[rev-vdW-DF2] clean Cu(111), ordered monolayer of the phosphonic acid C6H7O3P (R-PO(OH)2 → RPO3H* + ½ H2, R = phenyl), packing density 4.55 molecules/nm², 2 per supercell (remark: this kind of calculation missed its lab check; such changes were mostly too negative): change in work function on coating = -1.20 eV